Calculated properties

PdAg3Co12 (P-6m2, hexagonal); LDA; net moment: 1.2 μB/atom
CuCo2Mg2O5 (Amm2, orthorhombic); PBEsol (remark: doubtful: it relaxed to a cell whose proportions differ from the given one's by over 8%); net moment: 0.4 μB/atom